mBEEF predicts that SrRb₂O₂ [P3̄m1, #164] (remark: doubtful: the gap is so narrow that the bands may be inverted) has a hole mass (harmonic mean over directions) of 0.755 m_e.